## BaCu₆O₈ [Cmmm]
DFT (r2SCAN) results
formation enthalpy: -1.0 eV atom⁻¹